DFT results

ThPCl (P4/nmm) / r2SCAN+rVV10 / enthalpy of formation: -1.8 eV/atom
HfAu2Zn (P4/mmm) / DFT (r2SCAN) / enthalpy of formation: -0.4 eV/atom
Cu2As (P4/nmm) / DFT (r2SCAN) / enthalpy of formation: 0.0 eV/atom
2H-LiNbS$_{2}$ / r2SCAN+D3 / enthalpy of formation: -1.5 eV/atom
KInCl$_{3}$F (P$\bar{6}$) / DFT (r2SCAN) / enthalpy of formation: -2.0 eV/atom
cubic Rb$_{2}$TiF$_{6}$ / r2SCAN+rVV10 / enthalpy of formation: -3.6 eV/atom
SiB$_{4}$P$_{3}$ (P$\bar{4}$3m) / DFT (r2SCAN) / enthalpy of formation: -0.2 eV/atom
Na$_{3}$PO$_{4}$ (Cmcm) / r2SCAN+rVV10 / enthalpy of formation: -2.4 eV/atom [measured: Na3PO4 (tetragonal, P-421c): formation enthalpy -1917 kJ/mol (298 K)]
ScRu$_{2}$Si$_{2}$ (Pbcm) / DFT (PBEsol) / enthalpy of formation: -0.9 eV/atom
LuScRuPt (F$\bar{4}$3m) / DFT (r2SCAN) / enthalpy of formation: -1.0 eV/atom
Mg$_{3}$Ir$_{2}$H$_{3}$ (P3m1) / DFT (r2SCAN) / enthalpy of formation: -0.3 eV/atom
Y$_{3}$Sc$_{2}$Ge$_{3}$ (P6$_{3}$/mcm) / DFT (r2SCAN) / enthalpy of formation: -0.9 eV/atom